Within DFT-LDA, the Sc-Ti-Co compound ScTi2Co3 (P4/mmm, tetragonal) is found to have an electronic density of states near the Fermi level (within about 0.4 eV) of 0.971 states/eV per atom.

the Sc-Ti-Ru-Al compound Sc3Ti3Ru2Al4 (I4/mmm, tetragonal) was studied in r²SCAN, where its electronic density of states near the Fermi level (within about 0.4 eV) equals 0.729 states/eV per atom, its maximum zone-centre phonon frequency ω_max of the modelled cell equals 362.1 cm⁻¹ and its ΔH_mix relative to Sc3RuAl2 (P4/mmm) and Ti3RuAl2 (P4/mmm) equals 26.45 meV per atom.

Al1 As1 Ga3 N3 (Cm, monoclinic) was studied in HSE, where its electronic density of states near the Fermi level (within about 0.4 eV) equals 0.035 states/eV per atom and its ΔH_mix relative to Ga4N3As (Cm) and Al4N3As (Cm) equals -4.804 meV per atom.

the Ir-Ni compound Ir5Ni (P4/mmm, tetragonal) was studied in GGA-PBEsol, where its electronic density of states near the Fermi level (within about 0.4 eV) equals 1.090 states/eV per atom and its maximum zone-centre phonon frequency ω_max of the modelled cell equals 253.8 cm⁻¹.

the Fe-Ir compound FeIr3 (P4/mmm, tetragonal) (+0.75% (001) biaxial strain) was studied in PBEsol+SOC, where its electronic density of states near the Fermi level (within about 0.4 eV) equals 1.098 states/eV per atom, its max. atomic spin moment ms equals 2.303 Bohr magnetons and its maximum absolute local orbital moment equals 0.108 Bohr magnetons.

Mg7ZnSn4 (P-43m) was studied in r²SCAN, where its electronic density of states near the Fermi level (within about 0.4 eV) equals 0.111 states/eV per atom.

Within r²SCAN, titanium chromium nitride (TiCrN) (P4/nmm, tetragonal) is found to have an electronic density of states near the Fermi level (within about 0.4 eV) of 0.519 states/eV per atom.

Within r²SCAN, Fe4Pd6ZnAg (I4/mmm) is found to have an electronic density of states near the Fermi level (within about 0.4 eV) of 0.594 states/eV per atom, a spin polarisation in the vicinity of the Fermi level of -61.25 %, a maximum zone-centre phonon frequency ω_max of the modelled cell of 249.5 cm⁻¹, a max. atomic spin moment ms of 3.340 Bohr magnetons and a ΔH_mix relative to Fe2Pd3Zn (P4/mmm) and Fe2Pd3Ag (P4/mmm) of 7.885 meV per atom.